Computed values

Crystal	Space group	Method	dS/dΩ of the strongest Raman line within 1500–3000 cm⁻¹ [10⁻⁹ per cm and steradian]
CsAlH4	I41/amd	r²SCAN+rVV10	398.8
LiGaH4	P2/c	r²SCAN+rVV10	911.4
orthorhombic IrSrH<sub>7</sub>	No. 19	r²SCAN+rVV10	1481.6
SrB2H6	R3m	r²SCAN+rVV10	402.4